First-principles data

Compound; Symmetry; System; Theory; Remark; Result
O7STe2; Pmn21, No. 31; -; r2SCAN+D4; -; "elastic shear modulus 22 GPa; elastic modulus 54 GPa"
Hg2Sn17; Fd-3m, No. 227; (311)-oriented surface; r2SCAN+rVV10; may be polar; γ_surf 0.69 J m-2
N2SnSr; P212121, No. 19; -; DFT-r2SCAN; -; B0 84 GPa
2H-TaTe2; P63/mmc; (0001) surface; r2SCAN+rVV10; -; ionisation energy 5.18 eV
CaLa3ZnAl5Th4Si6O10; R3m; -; r2SCAN, with independent particles; -; "extinction coefficient k of the film at 365 nm 2.10; film n at 365 nm 3.00"
K3NaZnP14; P1; -; DFT-r2SCAN; -; "mass density 2.08 g/cm³; formation energy with respect to competing phases 42 meV per atom; E_coh 3.14 eV per atom"
Cu2F9MgRb3; Cmcm, No. 63; -; DFT-HSE06; -; calculated energy gap 4.40 eV
wolframite-type scandium orthoniobate; P2/c, No. 13; (110)-oriented surface; DFT-r2SCAN; -; γ_surf 1.24 J m-2
MgGa(CN2)2(OH); Cc; -; r2SCANh; -; atomic volume 10.4 Å³ per atom
chalcopyrite magnesium silicon diphosphide; -; (103)-oriented surface; DFT-r2SCAN; -; γ_surf 1.03 J m-2
copper aluminium disulphide (CuAlS2); P-4m2, No. 115; bands: hse06, direction: fastest, kelvin: 300, field: 100, length: 50; ensemble Monte Carlo (on r2SCAN's valleys corrected by HSE06); -; μe along the field (Monte Carlo) 600 cm2/V·s
Ga3O12Rh5; P1, No. 1; -; DFT-r2SCAN; -; E_f -1.29 eV per atom
K2Ba5Sb3As; Cmcm; -; DFT-r2SCAN; -; "mass density 4.27 g/cm³; formation energy with respect to competing phases 106 meV per atom; E_coh 3.09 eV per atom"
Ga6Mg5O14; C2/m, No. 12; -; a fit to the RPA's screening (on r2SCAN's bands); -; range-separation parameter μ 1.44 Å⁻¹
Be7Cr; Fm-3m, No. 225; -; DFT-r2SCAN; -; magnetic moment 0.00 μB per atom
Hf3N12Sc8Ta; C2/m, No. 12; (101)-oriented surface; DFT-r2SCAN; -; work function 1.94 eV
Be2C7Ti6; R-3m, No. 166; -; DFT-r2SCAN; -; magnetic moment 0.00 μB per atom
Ge7O16Ti; P2/m, No. 10; -; DFT-r2SCAN; -; "mass density 5.95 g/cm³; formation energy with respect to competing phases 4 meV per atom; E_coh 5.22 eV per atom"
Bi6O12W; R-3, No. 148; -; DFT-r2SCAN; -; calculated energy gap 2.71 eV
Nb4SeS3; P-6m2; (40-41) surface; DFT-PBEsol; -; γ_surf 1.32 J m-2
C4Hf4SnTi; P63mc, No. 186; -; DFT-r2SCAN; -; E_f -0.98 eV per atom
Ba3Ir2O9; P63/mmc; (0001) surface; DFT-r2SCAN; -; γ_surf 0.48 J m-2
N2Nd3O; P-3m1, No. 164; (01-11)-oriented surface; DFT-r2SCAN; -; γ_surf 1.28 J m-2
dipotassium pentaselenide (K2Se5); Cmcm, No. 63; -; r2SCAN+rVV10; -; atomic volume 28.0 Å³ per atom